Task: estimate the MS1 result for CsPSSe₂ (space group Immm) (uniaxial strain ∥ [100]: -1.6%).
Answer: V/N 36.3 Å^3/atom

Q: What does LDA give for CdCaSi (space group P4/nmm)?
A: The formation energy from the elements is -0.45 eV per atom.

Task: estimate the r2SCAN result for MgScTiCSn (space group Pmmm) (uniaxial strain ∥ [010]: +1.5%).
Answer: a-axis lattice constant 4.267 Å, b 4.424 Å, c-axis lattice parameter 4.503 Å, ρ_calc 4.842 g/cm^3, mean distance to the closest neighbouring atom 2.361 Å and shortest Ti–X distance (X in the first shell) 2.133 Å

Task: estimate the LDA result for PdCs₂H₄ (space group P4₂/mnm) (uniaxial strain ∥ [001]: +1.2%).
Answer: energy difference ΔE with respect to the unstrained lattice 0.117 meV atom⁻¹ and longitudinal stress in uniaxial tension (+) or compression (−) 0.152 GPa